Calculated properties

Formula; Symmetry; Case; Theory; Remark; Result
NaTbSe2; R-3m; -; HSE06; 4f levels left out; calculated bandgap energy 2.60 eV
FeCo10B3; Fm-3m; interstitial H; r2SCAN; -; "H binding energy (one added atom) -0.17 eV; excess volume of the cell with one added H atom over the pristine cell 0.7 Å3"
Bi3InO6; Cmc21; -; r²SCAN+rVV10; -; ΔH_f -1.40 eV atom⁻¹
Pt₃₂C; P4̄3m; without spin polarization; r2SCAN; -; "ρ_calc 20.75 g/cm^3; cohesive energy of the solid 5.69 eV atom⁻¹; density of states at the Fermi level 1.596 per eV per atom"
Y₃InN₂; P6₃/mmc; -; r2SCAN; -; net spin moment 0.00 Bohr magnetons per atom
Ga₄SnO₈; C2/m; -; an optimally tuned hybrid (PBE-based, with a spin-orbit correction); -; calculated E_g^dir − E_g (optimally tuned hybrid) 0.04 eV
In₂Sn₃S₇; P2₁/m; -; r2SCAN; -; net spin moment 0.00 Bohr magnetons per atom
PuMnGe; Pmn2₁; -; r2SCAN; -; net spin moment 0.00 Bohr magnetons per atom
L12 ScAl3; Pm-3m; -; r2SCAN; -; mean E_vac for a set of vacancies 1.28 eV
Sc₁₅In₁₆VS₄₈; P1; -; LDA; the magnetic order is undecided; net spin moment 0.03 Bohr magnetons per atom
NaGa2PSe2; I-4m2; -; r²SCAN+rVV10; -; "ρ_calc 4.01 g/cm^3; energy relative to the most stable decomposition products 52 meV/atom; cohesive energy of the solid 3.48 eV atom⁻¹"
LaAuO; P4/nmm; -; r2SCAN; -; "shear modulus μ 15 GPa; elastic modulus (E) 43 GPa"